DFT results

- Ga2SSe2 (Imm2): LDA (remark: doubtful: it includes the strain energy of another functional's geometry) formation energy -0.60 eV per atom
- Ti2NbAu (P4/mmm), in the Zr2NbAu lattice: HSE lowest optical phonon at the zone centre (negative if imaginary) 72.96 cm⁻¹